Simulation summary

Si-I, nearest-neighbor S$_{\mathrm{Si}}$–Bi$_{\mathrm{Si}}$ pair, charge +1, atom: S with 3 Si at 2.30 Å, part of the defect | r2SCAN ΔSCF (remark: such values missed their lab check, which had only other elements; one k-point can split like atoms by about 0.3 eV; less sure, as charge may have moved towards the hole) | S 2p binding energy minus that of sulfur substituting for silicon in charge state 0: 0.16 eV | core-hole screening contribution to the S 2p binding-energy shift with respect to substitutional S_Si with charge 0: 0.26 eV
clean Cu(111), H2 adsorbed on a full inhibitor layer of pivalic acid (bound by tBuCOOH → C5H9O2* + ½ H2; 3.4 per nm²), 1.48 nm² cell | rev-vdW-DF2//r2SCAN+rVV10 (remark: r2SCAN+rVV10 missed its lab check on layers' densities and losses) | adsorption energy of the intact molecule, negative when bound: -0.13 eV
gaseous MoClBr3⁺, cation of: tribromochloromolybdenum | ωB97M-V//ωB97X-D3(BJ) | 2S+1 (ground state): 2
low-density a-InGaZnO$_4$ (ρ = 5.24 g/cm³), O atom (neighbours Ga at 1.86 Å (which has 3 O), In at 2.12 Å (5 O), In at 2.19 Å (5 O); 3.13 Å from the defect) at an O vacancy (charge 0; the missing O was bonded to 1 In, 1 Ga and 2 Zn; nearest metals Ga at 1.5 Å, In at 1.9 Å, Zn at 2.4 Å, Zn at 2.5 Å and Zn at 3.6 Å) | r2SCAN ΔSCF (remark: not checked against measurements; a learned potential made the glass) | ΔBE(O 1s) relative to the O mean in the defect-free film: 0.08 eV
bare Ru(0001), surface Ru atom (bonded to 9 Ru, and to C of the adsorbate; level with the adsorbate-free surface's top heavy atom; one of 3 alike) beside intact adsorbed benzene, coverage 0.99 per nm² | PBEsol ΔSCF on r2SCAN+rVV10 geometries (remark: its lab check passed, but had no case like this) | Ru 3d5/2 BE (vs. E$_F$, one-point calibration to experiment): 279.77 eV | Ru 3d5/2 CLS relative to the substrate component: -0.23 eV
Pd(100) with subsurface interstitial O, 1.6 O atoms/nm², most stable site 2.15 to 4.3 Å deep | RPBE on rescaled rev-vdW-DF2 geometries (remark: the same calculation in rev-vdW-DF2 missed its lab check on pure metals) | oxygen absorption energy from H$_2$O gas with release of H$_2$ gas (positive = endothermic): 3.11 eV | energy difference ΔE with respect to O at the surface adsorption site: 1.68 eV
4H-SiC, nearest-neighbor Sc$_{\mathrm{Si}}$–C$_{\mathrm{Si}}$ pair, 4H polytype, charge 0, Cs symmetry | PBEsol at r2SCAN's lattice | minimum C-C bond distance at the defect site: 1.424 Å
As incorporated on the Si sublattice where Si-terminated CoSi$_2$(111) meets Ti(0001) in a coincidence lattice, one solute atom per 0.86 nm², matched at 7:12 surface cells, rotated by 10.9°, Ti strained by -2.2% and -2.2% | RPBE (remark: the same calculation in r2SCAN missed its lab check; an idealized interface, with no sites tried inside the Ti; the partner has distorted; the fracture surfaces are metastable; the interface was relaxed in a higher electronic state; the conductor would break within itself first) | Rice-Wang strengthening energy per solute atom (positive = strengthening, negative = embrittling), solute remaining on the CoSi$_2$ surface: -0.79 eV
reaction SiH4* → SiH3* + H* on Si-terminated CoSi2(111) precovered with 3.6 CO per nm², 1.12 nm² cell | harmonic transition-state theory on RPBE//rev-vdW-DF2 (remark: the reactant is unbound in this method, so this means little) | lg(k$_{fwd}$/s⁻¹) at 200 °C: 3.8 | lg(k$_{fwd}$/s⁻¹) at 300 °C: 5.2 | lg(k$_{fwd}$/s⁻¹) at 400 °C: 6.2
Mo (Im-3m), V on Mo's site | RPBE + defect scattering theory | residual resistivity per atomic percent in the dilute limit: 0.222 μΩ cm per at.%
bare AlN(10$\bar{1}$0) surface, C atom (in CH3; bonded to 3 H, and to Al of the surface) of reacted AlMe2Cl (split into CH3AlCl (on Al and N) and CH3 (on Al)), coverage 1.08 per nm² | HSE06 ΔSCF on r2SCAN+rVV10 geometries (remark: not checked against measurements; other products may be lower) | C 1s binding energy shift relative to C bonded to 3 H and Al in gas-phase AlMe2Cl: -2.47 eV
β-Ga2O3 (C2/m), Cr on Ga's site, on the Ga site with 4 O neighbours at a mean 1.84 Å, net spin 1 μB at charge +2 and 2 μB at charge +1, in a metastable form at charge +1 | HSE (remark: the host also self-traps holes; such barriers missed their lab check, and real ones can be far lower) | hole capture barrier E$_b$ (classical, CCD, initial charge state q = +1): 0.00 eV | Marcus barrier for valence-band hole capture by the +1 charge state: 0.00 eV
Pca2₁ HfO$_2$, (001) film at -2% biaxial strain, uniform polarization reversal through the tetragonal structure | r2SCAN+rVV10 | average volume per cation in the transition-state structure: 32.23 Å^3 | calculated energy band gap (at the transition state): 5.17 eV
wet-etch step in which aqueous OH⁻ breaks the Si-Sn bond of the SiGeSn cluster model SiH$_3$-SnH$_3$, 3 further explicit waters, etchant at 1 mol/L, associative path | DLPNO-CCSD(T)/CBS//B3LYP-D4 plus ωB97M-V/SMD solvation (remark: this method missed its lab check) | ΔG‡ at 25 °C (maximum rise in G from the reactants or any prior minimum): 57.9 kJ/mol | log10 of the Eyring rate constant per bond (s⁻¹) at 25 °C and 1 M etchant: 2.7
pristine rutile SnO$_2$(110), surface O atom (bonded to 2 Sn, and to Hf of the adsorbate; 0.1 Å below the adsorbate-free surface's top heavy atom; one of 2 alike) beside the adsorbed product of the step HfCl4 → HfCl3* + Cl*, coverage 0.78 per nm² | r2SCAN+rVV10 (remark: the product may have lower forms) | O-Sn bond length (min): 2.11 Å | longest O–Sn bond: 2.18 Å | substrate–adsorbate bond distance d(O–Hf): 2.03 Å
amorphous SiO$_2$ with 4.1 OH/nm², reaction O-H* + MoCl5 → O-MoCl4* + HCl at a full inhibitor layer of 1,3-diisopropylimidazol-2-ylidene (bound by IiPr + H* → C9H17N2*; 0.7 per nm²), 1.45 nm² cell, gas at 10 Pa | transition-state theory on HSE06-D3(BJ)//r2SCAN+rVV10 (remark: not checked against measurements; one patch of a glass that a learned potential made; the slab has a lower form; with estimated vibrations) | activation energy from the local Arrhenius slope for gaseous product desorption at 400 °C: 0.48 eV | log10 of the rate coefficient for desorption of the gaseous product in s⁻¹ at 400 °C: 10.8
non-resonant production of the fragment ion pair Pb⁺ + OH⁻ by electron impact on gaseous Pb(OH) | ωB97M-V//ωB97X-D3(BJ) (remark: not checked against measurements) | thermochemical threshold E$_{th}$(0 K): 8.05 eV
polar orthorhombic (Pca21) Hf0.5Zr0.5O2 with Si on 6.25% of the cation sites, stress-free, one quasi-random Hf15Zr15Si2O64 cell, single domain, axis 1 the long one and 3 along the polarization as counted from fluorite | GGA-PBEsol (remark: not checked against measurements) | stiffness coefficient C44: 74 GPa | stiffness coefficient C55: 28 GPa | stiffness coefficient C66: 91 GPa
tetragonal P42/nmc phase of HfO$_2$ with Al (6.25% of cation sites) and Ce (3.12% of cation sites), charge-balanced by vacancies on 1.56% of the O sublattice, stress-free, one quasi-random Hf29Al2CeO63 cell | r²SCAN (remark: the same calculation in r2SCAN+rVV10 missed its lab check; the tetragonal cell is distorted, and is tetragonal only on average) | ΔE vs. Pca2_1: -4.2 meV per formula unit
polar orthorhombic (Pca21) HfO$_2$ with V on 6.25% of the cation sites and N on 3.12% of the anion sites, stress-free, one quasi-random Hf30V2O62N2 cell, uniform polarization reversal with oxygen crossing the cation planes, through Pbcm | GGA-PBEsol (remark: not checked against measurements) | polarization switching barrier: 148.5 meV per formula unit | ΔE(reversed − initial), same dopant site occupancy: 0.2 meV per formula unit | c-axis spontaneous polarization, half the polarization change on switching: 71.2 μC/cm²
freestanding GaN thin film with (0001) orientation and 6 cation layers derived from the wurtzite structure (P63mc), bare | r2SCAN+rVV10 (remark: not checked against measurements) | average M–N_3c bond length on the negative polar face: 1.87 Å | average net Bader charge of N with 3 cation neighbors at the P− surface: -1.40 e
AlH(CH3)2* + RuCl2(CO)3* → AlH(CH3)2Cl* + RuCl(CO)3* step on the (100) surface of RuAl with Al termination | r2SCAN+rVV10//rev-vdW-DF2 (remark: the same calculation in rev-vdW-DF2 missed its lab check; close to its periodic image, so may depend on the cell's size; only an estimate, as no saddle converged) | E$_a$ relative to separately adsorbed reactants: 0.26 eV
gaseous GaMe(AsH3), name: (arsine)(methyl)gallium | B2GP-PLYP-D3(BJ)//ωB97X-D3(BJ) (remark: not checked against measurements) | vertical ionization energy: 7.40 eV | ionization energy (adiabatic): 6.97 eV
decomposition of the SiCl adsorbate to Cl and Si adatoms on silicon-terminated tetragonal MoSi$_2$(112) | harmonic transition-state theory on r2SCAN+rVV10//rev-vdW-DF2 (remark: the same calculation in rev-vdW-DF2 missed its lab check on barriers; the saddle has no imaginary mode on a rigid slab; the saddle is mainly another motion than the bond's breaking) | log10(k$_{rev}$/s⁻¹) at 300 °C, per site at unit coverages: 3.0